ordered TlCuZr0.5Ti0.5Te3 in No. 12 was studied in PBEsol, where its magnetization M equals 0.00 Bohr magnetons per atom. Ta(110) on ZrO2-ended BaZrO3(001) (cubic perovskite structure) was studied in r2SCAN+rVV10, where its separation between the metal and substrate slabs equals 2.10 Å. Within HSE06+SOC, the InGaAs (43.75% In)/In0.75Ga0.25As0.25P0.75 heterojunction on a (001) In0.375Al0.625As substrate is found to have an electron barrier from In0.4375Ga0.5625As into In0.75Ga0.25As0.25P0.75 of 0.216 eV, a hole barrier from In0.4375Ga0.5625As into In0.75Ga0.25As0.25P0.75 of 0.315 eV, a calculated band gap E_g of In0.4375Ga0.5625As of 0.719 eV and a calculated band gap E_g of In0.75Ga0.25As0.25P0.75 of 1.25 eV. rhombohedral MnTiO3 (01-12) covered by trigonal SiO2 (10-10) was studied in r2SCAN+rVV10 with HSE06 band edges, where its hole barrier from SiO2 into MnTiO3 equals -2.72 eV and its electron barrier from MnTiO3 into SiO2 equals 1.78 eV. the β-Ga2O3/β-(Al0.75Ga0.25)2O3 heterojunction on a (001) β-Al0.5Ga1.5O3 substrate was studied in a dielectric-dependent hybrid+SOC, where its electron barrier from β-Ga2O3 into β-(Al0.75Ga0.25)2O3 equals 1.32 eV, its calculated band gap E_g of β-Ga2O3 equals 5.15 eV and its calculated band gap E_g of β-(Al0.75Ga0.25)2O3 equals 6.75 eV. Within r2SCAN+rVV10, P63mc ZnO(10-10) on P21/c TaON(100) is found to have a work of separation (WoS) of 1.03 J m⁻², a shortest nearest-neighbour distance across the interface of 1.89 Å and an interface dipole (ID) of -0.455 eV. rhombohedral RbYS2 (10-14) covered by hexagonal CdS (11-20), coincidence cell 2 was studied in r2SCAN+rVV10, where its work of separation (WoS) equals 0.486 J m⁻², its shortest nearest-neighbour distance across the interface equals 2.51 Å and its interface dipole (ID) equals 1.16 eV. F-43m GaAs(111)B on R3m Sb2TeSe2(0001) was studied in r2SCAN+rVV10, where its work of separation (WoS) equals 0.359 J m⁻² and its shortest nearest-neighbour distance across the interface equals 2.69 Å. cubic ZnTe (100) covered by cubic Fe (100), coincidence cell 2 was studied in r2SCAN+rVV10 (remark: this method failed a lab check: work of separation), where its work of separation (WoS) equals 1.47 J m⁻². monoclinic CuNbO3 (110) covered by face-centered cubic Au (100) was studied in r2SCAN+rVV10 (remark: this method failed a lab check: work of separation), where its work of separation (WoS) equals 0.976 J m⁻². cubic KZnF3 (100) covered by body-centered cubic Na (100) was studied in r2SCAN+rVV10, where its shortest nearest-neighbour distance across the interface equals 2.43 Å and its interface dipole (ID) equals -0.609 eV. P3121 AlPO4(10-10) on P3121 GaPO4(10-10), fit 2 was studied in r2SCAN+rVV10, where its shortest nearest-neighbour distance across the interface equals 1.75 Å. orthorhombic LaGaO3 (100) covered by perovskite KTaO3 (110) was studied in r2SCAN+rVV10, where its work of separation (WoS) equals 3.08 J m⁻², its shortest nearest-neighbour distance across the interface equals 1.96 Å and its interface dipole (ID) equals -1.29 eV. LiCa2YZr2Ti2O12 in No. 77 was studied in r2SCAN, where its average volume per atom equals 11.8 Å³ per atom. orthorhombic GeSe (001) covered by cubic NaCl (100), coincidence cell 3 was studied in r2SCAN+rVV10, where its work of separation (WoS) equals 0.135 J m⁻², its shortest nearest-neighbour distance across the interface equals 3.16 Å and its interface dipole (ID) equals -0.104 eV. orthorhombic SrSnO3 (010) covered by monoclinic Al2O3 (100) was studied in r2SCAN+rVV10, where its work of separation (WoS) equals 2.20 J m⁻², its shortest nearest-neighbour distance across the interface equals 1.90 Å and its interface dipole (ID) equals 0.672 eV. Within r2SCAN+rVV10, tetragonal AgGaS2 (101) covered by cubic ZnTe (110) is found to have a work of separation (WoS) of 0.595 J m⁻², a shortest nearest-neighbour distance across the interface of 2.32 Å and an interface dipole (ID) of -0.218 eV. YSc2Te3 in No. 194 was studied in r2SCAN+rVV10, where its ΔE_f equals -1.37 eV per atom. Within r2SCAN+rVV10, rhombohedral InF3 (0001) covered by hexagonal Zn (0001) is found to have a shortest nearest-neighbour distance across the interface of 2.00 Å and an interface dipole (ID) of -1.44 eV. Tl on amorphous SiO2 was studied in r2SCAN (remark: a learned potential made the glass), where its effective workfunction Φ_eff equals 3.60 eV, its Φ_m,vac (separated metal slab) equals 3.44 eV and its unrelaxed W_ad equals 0.140 J m⁻². Within r2SCAN, Ni on amorphous HfSiO4 (remark: a learned potential made the glass) is found to have a Φ_m,vac (separated metal slab) of 4.39 eV and an unrelaxed W_ad of 1.09 J m⁻². Within r2SCAN with hybrid band edges, a-Al0.7Sr0.3O1.35/GaN (remark: a learned potential made the glass; this method failed a lab check: barrier for electrons) is found to have a conduction-band offset ΔE_c (Al0.7Sr0.3O1.35 relative to GaN) of 2.21 eV. monoclinic CaGa4O7 (100) covered by hexagonal Ti (10-10) was studied in r2SCAN+rVV10, where its shortest nearest-neighbour distance across the interface equals 1.95 Å and its interface dipole (ID) equals -0.221 eV. Within r2SCAN+rVV10, 1L Sb2Te3/Cd (0001) is found to have a work per unit area to rigidly separate the interface of 0.489 J m⁻², a sheet-to-surface distance of 3.19 Å, a contact work function of 3.89 eV and a vacuum level (VL) shift due to the added sheet of 0.270 eV.